Relaxed structures from a DFT study of one impact of a neutral 35 eV Ar atom on a rearranged form of bare β-Si3N4(0001); incident along the normal, aimed at a point 0.1 Å from the highest Si atom, on a line that passes 0.10 Å from Si 0.6 Å below the top and 1.66 Å from N at the top

They can include metastable forms, forms that only their symmetry keeps from distorting, and reference structures, such as a clean host or a free molecule. Many lattices were held, and may come from another functional. Learned potentials proposed many of the starting structures, and made any amorphous part.

A slab after an impact (18 H, 60 N and 45 Si atoms), relaxed in r2SCAN with the first 60 atoms held:
123
Lattice="-6.5791 11.3953 0 -13.1581 0 0 0 0 21.5" pbc="T T F"
H -2.251 0.976 2
H -6.299 1.361 2
H -11.187 1.461 2
H -8.83 4.775 2
H -12.878 5.159 2
H -4.608 5.26 2
H -15.409 8.573 2
H -6.299 8.957 2
H -11.187 9.058 2
H -8.612 1.866 2.36
H -13.816 2.727 2.36
H -3.89 3.005 2.359
H -15.191 5.664 2.36
H -7.236 6.525 2.36
H -10.469 6.803 2.359
H -8.612 9.463 2.36
H -13.816 10.323 2.36
H -17.048 10.602 2.359
N -4.386 0 3.197
Si -2.672 0.212 3.197
Si -5.427 1.379 3.197
Si -11.638 2.207 3.197
N -13.362 2.392 3.197
N -8.549 2.426 3.197
N -4.406 2.779 3.197
N -10.965 3.798 3.197
Si -9.251 4.011 3.197
Si -12.006 5.177 3.197
Si -5.059 6.006 3.197
N -15.128 6.225 3.197
N -6.782 6.191 3.197
N -10.985 6.577 3.197
N -4.386 7.597 3.197
Si -15.83 7.809 3.197
Si -5.427 8.975 3.197
Si -11.638 9.804 3.197
N -13.362 9.989 3.197
N -8.549 10.023 3.197
N -17.564 10.375 3.197
N -8.772 0 4.649
N -2.173 1.02 4.649
N -11.188 1.372 4.649
N -6.376 1.406 4.649
Si -8.099 1.591 4.649
Si -14.31 2.42 4.649
Si -3.908 3.586 4.649
N -2.193 3.799 4.649
N -8.752 4.818 4.649
N -12.955 5.205 4.649
N -4.609 5.171 4.649
Si -14.678 5.389 4.649
Si -7.731 6.218 4.649
Si -10.487 7.384 4.649
N -8.772 7.597 4.649
N -15.331 8.617 4.649
N -11.188 8.969 4.649
N -6.376 9.003 4.649
Si -8.099 9.188 4.649
Si -14.31 10.017 4.649
Si -17.066 11.183 4.649
N -4.375 7.561 6.007
Si -15.847 7.795 6.044
Si -2.68 0.203 6.069
Si -5.399 1.342 6.109
Si -11.704 2.172 6.12
N -13.39 2.495 6.095
N -4.408 2.798 6.109
N -10.91 3.708 6.119
Si -9.206 3.983 6.091
Si -11.919 5.108 6.057
Si -5.111 6.032 6.065
N -15.036 6.246 6.125
N -6.836 6.189 6.136
N -10.925 6.546 6.113
Si -5.369 8.945 6.062
Si -11.719 9.785 6.118
N -13.412 10.082 6.111
N -17.558 10.377 6.098
N -10.958 11.333 6.123
N -8.426 2.426 6.15
N -8.458 10.026 6.151
N -2.381 1.308 7.304
N -15.575 8.842 7.32
N -11.568 1.198 7.522
Si -3.784 3.685 7.498
N -8.932 4.936 7.509
N -4.553 5.224 7.458
N -11.543 8.805 7.51
Si -14.408 10.08 7.544
Si -14.327 2.504 7.562
N -12.794 4.972 7.562
Si -14.447 5.534 7.614
Si -10.462 7.461 7.59
N -6.18 8.741 7.609
Si -17.075 11.251 7.578
N -8.787 0.111 7.725
N -6.225 1.271 7.678
Si -7.978 1.679 7.721
Si -7.757 6.217 7.672
Si -7.863 9.288 7.656
N -15.26 3.97 7.785
N -8.737 7.728 7.808
Si -12.775 0.38 8.618
Si -12.765 8.02 8.596
Si -5.631 4.784 8.684
N -14.247 6.835 8.739
N -7.707 10.647 8.739
Si -18.102 8.972 8.843
Si -2.212 0.633 8.894
Si -5.001 1.58 8.887
N -4.82 3.286 8.943
Si -9.279 3.909 8.882
Si -11.702 5.253 8.861
Si -15.366 8.166 8.895
N -8.32 2.618 9.032
N -6.881 5.732 9.046
N -11.445 6.911 8.989
N -13.854 9.294 9.031
N -18.02 10.662 8.981
N -13.828 1.696 9.053
N -3.788 0.685 9.497
N -16.933 8.046 9.503
N -10.729 4.198 9.589
